LiV2O4 (space group Fd-3m), Imma input geometry | GGA-PBEsol | average DOS within approximately ±0.4 eV of the Fermi level: 0.674 states/eV per atom | degree of spin polarisation around E_F: 71.32 % | largest on-site spin moment: 1.226 μ_B
wurtzite InSb | LAK | heat of formation: -0.33 eV/atom [experimental value: InSb (zincblende, F-43m): formation enthalpy -30.5 kJ/mol (300 K)]
NiAs-type CrTe, biaxially strained by -2.4% in the (11-20) plane | GGA-PBEsol | a: 3.974 Å | unit-cell edge length c: 5.786 Å | volumetric mass density: 7.403 g/cc | average nearest-neighbor distance ⟨d_NN⟩: 2.713 Å | minimum first-shell coordination distance d_min of Cr: 2.713 Å | distance from Cr to its farthest first-shell neighbor: 2.893 Å [experimental value: unstrained CrTe (NiAs type, P63/mmc): a = 3.99, c = 6.22 Å]
TlBr, isolated sheet, +1.6% in-plane biaxial strain | r2SCAN meta-GGA | VBM depth below vacuum: 5.84 eV